Computed values

r2SCAN run on W4AlSe8 in No. 216, Br replacing Se (BrSe) (4-fold site), on 1 of 16 sublattice sites finished: unit-cell parameter a = 10.26 Å, mean dopant–neighbour distance over the 4 closest atoms = 2.817 Å, ΔV_atom/V_atom = 1.083 %
LDA run on orthorhombic perovskite SrHfO3 in No. 62, Bi replacing Hf (BiHf), on 1 of 8 sublattice sites (remark: doubtful) finished: total magnetic moment per cell = 0.000 μB, maximum site-projected spin moment = 0.000 μB
r2SCAN run on IrRh2Zn in I4/mmm, Pt substituting for Ir, 1 in 8 finished: D(E) averaged from about 0.4 eV below to about 0.4 eV above EF = 0.740 states/eV per atom
HSE06 run on Ba2IrO4 in No. 139, Ca replacing Ba (CaBa), on 1 of 10 sublattice sites (remark: doubtful: the run may have ended in a false, metastable or unconverged electronic or spin state) finished: D(E) averaged from about 0.4 eV below to about 0.4 eV above EF = 0.294 states/eV per atom
HSE06 run on InAl2GaAs2P2 in No. 25 finished: mean atomic volume = 22.8 Å³/atom
mBEEF run on cation-ordered orthorhombic ZnTiN2, In replacing Ti (InTi), on 1 of 8 sublattice sites finished: total magnetic moment per cell = 1 μB, maximum site-projected spin moment = 0.108 μB
HSE06 run on Sr2ZnIn2 in C2/m finished: D(E) averaged from about 0.4 eV below to about 0.4 eV above EF = 0.554 states/eV per atom
HSE06 run on K2TeSe3 in No. 14 finished: minimum interatomic distance = 2.484 Å
PET-OMAD-S (machine-learned potential) run on In6AsSb5 in P1, Cd substituting for In (site 3 of 6), 1 in 18 finished: substitution energy E_sub = 0.47 eV
BEEF-vdW run on Cs2IrClBr5(100) surface in No. 107, slab thickness = 7.4 Å finished: D(E) averaged from about 0.2 eV below to about 0.2 eV above EF = 0.848 states/eV per atom, spin polarisation near the Fermi level = -88.30 %, maximum site-projected spin moment = 0.588 μB
optPBE-vdW run on InSnSe3(001) surface in No. 2, slab thickness = 14.4 Å finished: computed band gap = 0.00 eV
HSE06+D3 run on In2TeSe in No. 164, freestanding sheet, 2L finished: ionisation energy = 5.95 eV
BEEF-vdW run on Co21B6Sn2 in No. 225, Mn replacing Co (MnCo) (12-fold site), on 1 of 21 sublattice sites (remark: doubtful: it includes the strain energy of another functional's geometry) finished: substitution energy E_sub = 0.21 eV
r2SCAN run on TaMo3Se8 in No. 25, Cl replacing Se (ClSe) (site 3 of 4), on 1 of 16 sublattice sites finished: D(E) averaged from about 0.4 eV below to about 0.4 eV above EF = 0.366 states/eV per atom
r2SCAN run on YCo2Ga2(100) surface in No. 129, slab thickness = 6.0 Å finished: vacuum work function = 4.10 eV
r2SCAN run on La2Rh3Ni in No. 166, Au replacing Rh (AuRh), on 1 of 12 sublattice sites finished: unit-cell parameter a = 5.494 Å, c-axis length = 12.57 Å, mean dopant–neighbour distance over the 12 closest atoms = 2.962 Å, ΔV_atom/V_atom = 1.184 %
OFR2 run on FeIr5 in No. 8 finished: net magnetization = 0.51 μB per atom
r2SCAN run on 3R-CuAlO2, Zr replacing Cu (ZrCu), on 1 of 16 sublattice sites finished: substitution energy E_sub = 0.73 eV
r²SCAN+rVV10 run on NbRh in Pmma, Cd substituting for Rh (site 1 of 2), 1 in 12 finished: substitution energy E_sub = 1.71 eV
optB88-vdW run on CuAl2PSe2 in No. 22 finished: computed band gap = 1.06 eV
PBEsol run on BaSrTaNbO6 in No. 216 (remark: doubtful: two programs disagree under PBEsol) finished: reflectivity at 589 nm = 3.192 %, refractive index at a wavelength of 589 nm = 0.977, imaginary refractive index (589 nm) = 0.358, imaginary refractive index (193 nm) = 1.472
EAM (force field) run on Co3PtCu3 in No. 160 finished: elastic constant C44 = 46.58 GPa, Poisson's ratio νH in the Hill approximation = 0.341, polycrystalline longitudinal sound velocity = 4.394 km s⁻¹, vt (polycrystal) = 2.157 km s⁻¹, Debye temperature from elastic wave velocities = 315.7 K
MACE-MPA-0 (machine-learned potential) run on Mo2Si3Ge in No. 38 finished: formation energy = -0.40 eV/atom
LDA run on Hf2Ni2Au in No. 127 (remark: doubtful: it includes the strain energy of another functional's geometry) finished: formation energy = -0.63 eV/atom